Computed values

Formula  System  Theory  Remark  Quadrupole interaction constant C_Q of the ⁷¹Ga nucleus [MHz]  Quadrupolar asymmetry parameter ηQ
melt-quenched amorphous InGaZnO4 (quench rate 3 K/ps)  Ga atom (bonded to 4 O; to 5 O without the defect; 3.45 Å from the defect) at interstitial H (charge -1; as H on metal; nearest metals In at 1.8 Å, Ga at 2.1 Å, Ga at 2.6 Å, Ga at 2.8 Å and Ga at 2.8 Å)  DFT (r2SCAN)  such values missed their lab check; a learned potential made the glass; usually not the lowest form at this charge; includes a lasting rearrangement of the glass  -19.8  0.59